First-principles data

We ran transition-state theory on r2SCAN+rVV10 on the reaction [C4H9S]* + MoO2Br2 → Br* + [C4H9S]MoO2Br at a full inhibitor layer of butanethiol (bound by BuSH → C4H9S* + ½ H2; 6.1 per nm²) on clean W(110) surface (1.48 nm² surface unit cell, gas-phase pressure of 10 Pa) (remark: not checked against measurements; from a constrained structure, not a true saddle; the adsorbed precursor is ionized, so this holds only at about one per cell; the top may be a constrained point on the way into the layer; with estimated vibrations) and found that its log10(A / s⁻¹) for the reaction from the adsorbed state at 400 °C is 12.2 and its log10 of the rate constant from the adsorbed state in s⁻¹ at 400 °C is -9.1. When the reaction SiH(NMe2)3 → Si(NMe2)3* + H* (SiH(NMe2)3 = tris(dimethylamino)silane) at a full inhibitor layer of butanethiol (bound by BuSH → C4H9S* + ½ H2; 5.7 per nm²), less one molecule per cell, on bare Ru(0001) (1.57 nm² cell) is calculated with optB88-vdW//r2SCAN+rVV10 (remark: not checked against measurements; a higher saddle may lie on the way), the TS energy relative to separated reactants is 2.25 eV and the transition-state energy relative to the adsorbed state is 3.07 eV. When the reaction O-[C3H9Si]* + CoCp(CO)2 → O-Co(CO)2* + [C3H9Si]C5H5 (CoCp(CO)2 = dicarbonyl(cyclopentadienyl)cobalt) at a full inhibitor layer of (dimethylamino)trimethylsilane (bound by SiMe3(NMe2) + H* → SiC3H9* + C2H7N; 2.8 per nm²), less one molecule per cell, on amorphous SiO2 with 4.1 OH per nm² (1.45 nm² cell) is calculated with optB88-vdW//r2SCAN+rVV10 (remark: not checked against measurements; from a constrained structure, not a true saddle; one patch of a glass that a learned potential made; the slab has a lower form), the TS energy relative to separated reactants is 3.35 eV and the transition-state energy relative to the adsorbed state is 4.19 eV. We ran transition-state theory on r2SCAN+rVV10 on the reaction Ru(tmm)(CO)3 → Ru(tmm)(CO)2* + CO (Ru(tmm)(CO)3 = tricarbonyl(trimethylenemethane)ruthenium) at a full inhibitor layer of 3-hexyne (bound by hexyne + H* → C6H11*; 3.1 per nm²) on TiN(111) covered by a complete O layer continuing the N sublattice, with H on one third of the O atoms (1.62 nm² surface unit cell, gas-phase pressure of 10 Pa) (remark: not checked against measurements; from a constrained structure, not a true saddle; the final products' energy is unknown; with estimated vibrations) and found that its log10 of the net turnover frequency in s⁻¹ at 150 °C, neglecting competing reactions is -64.0, its log10 of the net turnover frequency in s⁻¹ at 250 °C, neglecting competing reactions is -51.9 and its log10 of the net turnover frequency in s⁻¹ at 350 °C, neglecting competing reactions is -43.6. When the reaction O-[C3H9Si]* + MoO2Cl2 → O-MoOCl2(O[C3H9Si])* at a full inhibitor layer of (dimethylamino)trimethylsilane (bound by SiMe3(NMe2) + H* → SiC3H9* + C2H7N; 3.1 per nm²), less one molecule per cell, on hydroxylated monoclinic HfO2(-111), with 2.3 terminal OH and 2.3 bridging OH per nm² (1.31 nm² cell) is calculated with r2SCAN+rVV10 (remark: the reference layer relaxed to a lower form), the atoms-in-molecules (AIM) charge of the reacting Si atom at the transition state is 3.00 e and the atoms-in-molecules (AIM) charge of the reacting Mo atom at the transition state is 2.66 e. We ran transition-state theory on r2SCAN+rVV10 on the reaction [C6H5N]H* + Cu(hfac)2 → [C6H5N]Cu(hfac)* + Hhfac (Cu(hfac)2 = bis(hexafluoroacetylacetonato)copper) at a full inhibitor layer of aniline (bound by aniline → C6H6N* + ½ H2; 5.4 per nm²) on clean Cu(111) surface (1.48 nm² surface unit cell, gas-phase pressure of 10 Pa) (remark: not checked against measurements; a lower path may exist; from a constrained structure, not a true saddle; with estimated vibrations) and found that its log10 of the reactive uptake coefficient at 250 °C is -51.7. We ran transition-state theory on optB88-vdW//r2SCAN+rVV10 on the reaction MoF6 → MoF4* + F* + F* at a full inhibitor layer of butanethiol (bound by BuSH → C4H9S* + ½ H2; 5.9 per nm²), less one molecule per cell, on bare Mo(110) (1.54 nm² cell, gas at 10 Pa) (remark: not checked against measurements; from a constrained structure, not a true saddle; the inhibitors move aside, over an unknown barrier; with estimated vibrations) and found that its log10(k_−1/s⁻¹) for the reverse step at 400 °C is 6.1 and its log10 of the reactive uptake coefficient at 400 °C is 0.0.